Simulation summary

We ran r2SCAN+U on Tl2NiMnO6 (R3) and found that its density is 9.18 g/cm³ and its energy above competing phases is 38 meV/atom.
We ran r2SCAN+rVV10 on RbK2Tl2Cl5 (Immm) and found that its density is 3.90 g/cm³, its energy above competing phases is 16 meV/atom and its cohesive energy is 3.24 eV/atom.
When Ag2TeBr6 (R-3) is calculated with r2SCAN+D4, the density is 5.12 g/cm³.
We ran r2SCAN+rVV10 on KWOF5 (Cm) and found that its density is 4.73 g/cm³, its energy above competing phases is -6 meV/atom and its cohesive energy is 5.04 eV/atom.
When Al5Si5C6N4 (P3m1) is calculated with DFT (r2SCAN), the density is 3.18 g/cm³, the energy above competing phases is 80 meV/atom, the cohesive energy is 6.05 eV/atom and the states at Fermi level is 0.16 per eV per atom.
When LiPd2H (R-3m) is calculated with DFT (r2SCAN), the density is 8.05 g/cm³, the energy above competing phases is 141 meV/atom, the cohesive energy is 3.23 eV/atom and the states at Fermi level is 0.26 per eV per atom.
When Chevrel-phase KMo6S8 is calculated with DFT (r2SCAN), the density is 4.89 g/cm³, the cohesive energy is 4.79 eV/atom and the states at Fermi level is 0.524 per eV per atom.
We ran r2SCAN+rVV10 on Tl4BaV2O8 (Cmc21) and found that its density is 6.84 g/cm³, its energy above competing phases is 36 meV/atom and its cohesive energy is 5.05 eV/atom.
We ran r2SCAN+rVV10 on TaNbS (P4/nmm) and found that its density is 10.03 g/cm³, its cohesive energy is 6.85 eV/atom and its states at Fermi level is 0.59 per eV per atom.
We ran DFT-PBEsol on KPb2 (Imma) and found that its density is 7.15 g/cm³ and its states at Fermi level is 0.52 per eV per atom.
When Zr5ZnSb3 (P63/mcm) is calculated with DFT (r2SCAN), the density is 7.80 g/cm³, the energy above competing phases is -65 meV/atom, the cohesive energy is 4.99 eV/atom and the states at Fermi level is 0.42 per eV per atom.
When BeAlB (F-43m) is calculated with DFT (r2SCAN), the density is 2.56 g/cm³, the energy above competing phases is -31 meV/atom and the cohesive energy is 4.61 eV/atom.
When zinc hypophosphite (Pmma) is calculated with DFT (r2SCAN), the density is 2.54 g/cm³, the energy above competing phases is 41 meV/atom and the cohesive energy is 3.85 eV/atom.
When LiSi5 (P-3m1) is calculated with r2SCAN+rVV10, the density is 2.15 g/cm³, the energy above competing phases is 37 meV/atom and the cohesive energy is 4.32 eV/atom.
When pyrite-type cadmium peroxide is calculated with r2SCAN+rVV10, the density is 6.47 g/cm³, the energy above competing phases is 176 meV/atom and the cohesive energy is 3.06 eV/atom.
We ran DFT (r2SCAN) on Ti2CuSb3 (P-4m2) and found that its density is 7.35 g/cm³, its energy above competing phases is 71 meV/atom, its cohesive energy is 3.81 eV/atom and its states at Fermi level is 0.61 per eV per atom.
When AuSe6Br2 (P-1) is calculated with rev-vdW-DF2, the density is 5.79 g/cm³, the energy above competing phases is 48 meV/atom and the states at Fermi level is 0.53 per eV per atom.
When Cs2ThI6 (Fm-3m) is calculated with r2SCAN+rVV10, the density is 4.91 g/cm³, the energy above competing phases is -60 meV/atom and the cohesive energy is 3.49 eV/atom.
We ran r2SCAN+rVV10 on Tl2HfSe3 (C2/m) and found that its density is 8.29 g/cm³, its energy above competing phases is 21 meV/atom and its cohesive energy is 4.26 eV/atom.
When Ge2TeSe (Cm) is calculated with rev-vdW-DF2, the density is 5.76 g/cm³ and the energy above competing phases is 9 meV/atom.
When TiH3 (Pm-3n) is calculated with DFT (r2SCAN), the density is 3.71 g/cm³, the energy above competing phases is 177 meV/atom and the states at Fermi level is 0.28 per eV per atom.
We ran r2SCAN+rVV10 on LiMgRh (F-43m) and found that its density is 4.19 g/cm³, its energy above competing phases is 483 meV/atom, its cohesive energy is 2.90 eV/atom and its states at Fermi level is 0.29 per eV per atom.
When LiS4Cl (C2) is calculated with r2SCAN+rVV10, the density is 1.78 g/cm³, the energy above competing phases is 85 meV/atom and the cohesive energy is 3.16 eV/atom.
When MoSBr (F-43m) is calculated with r2SCAN+rVV10, the density is 5.60 g/cm³, the energy above competing phases is -44 meV/atom and the cohesive energy is 4.45 eV/atom.
When Sr3HfCu2Sb4 (I-42d) is calculated with DFT (r2SCAN), the density is 5.82 g/cm³, the energy above competing phases is 246 meV/atom and the cohesive energy is 3.60 eV/atom.
When BaMgPt (Pnma) is calculated with DFT (LDA), the density is 8.08 g/cm³ and the states at Fermi level is 0.34 per eV per atom.
When RbAg2VO4 (I-42m) is calculated with DFT (r2SCAN), the density is 5.46 g/cm³ and the cohesive energy is 4.45 eV/atom.
When NaGeTaO5 (C2/c) is calculated with r2SCAN+rVV10, the density is 5.86 g/cm³, the energy above competing phases is 11 meV/atom and the cohesive energy is 6.01 eV/atom.
When SrTiCl6 (P1) is calculated with DFT (r2SCAN), the density is 2.63 g/cm³, the energy above competing phases is 42 meV/atom and the cohesive energy is 3.96 eV/atom.
We ran DFT (r2SCAN) on ScRuB4 (Cmmm) and found that its density is 5.56 g/cm³, its cohesive energy is 6.51 eV/atom and its states at Fermi level is 0.198 per eV per atom.
When boron nitride (R3m) is calculated with DFT-PBE, the density is 1.75 g/cm³, the energy above competing phases is -1139 meV/atom and the cohesive energy is 7.02 eV/atom. Experimentally, BN (phase not stated) has a density of 2.25 g/cm³ (ceramic, 0 to 5% porosity). Experimentally, BN (zincblende, F-43m) has a cohesive energy of 6.7 eV per atom.
We ran DFT (r2SCAN) on hafnium monosulfide (Fm-3m) and found that its density is 10.25 g/cm³, its energy above competing phases is 445 meV/atom, its cohesive energy is 5.90 eV/atom and its states at Fermi level is 0.58 per eV per atom.